Computed values

Si dangling bond (backed by three Si) with added O near the interface of SiO2 on Si0.75Ge0.25(001) strained to Si, 0.8 Å from interface 2 on the Si0.75Ge0.25 side; r²SCAN (remark: one site in one model; shallow levels aren't counted; a lower structure may be missing; the passivant also bonds to other atoms); stable charge across the gap of Si0.75Ge0.25 -1 e